Computed values

We ran r2SCAN meta-GGA on a neutral vacant manganese site in τ-manganese aluminum [P4/mmm] (at the Mn-rich extreme) and found that its defect formation energy is 1.57 eV.
We ran r²SCAN+rVV10 on orthorhombic Be2 Cd1 Se3 [Fdd2] and found that its density-of-states mass of the electrons is 0.26 mₑ, its density-of-states mass of the holes is 1.08 mₑ, its electrons' least distance to the next band, among the states near their edge is 0.00 eV, its electron mass in the lightest direction is 0.22 mₑ, its electron mass in the heaviest direction is 0.30 mₑ and its distance from the electrons' edge to the other spin's is 0.00 eV.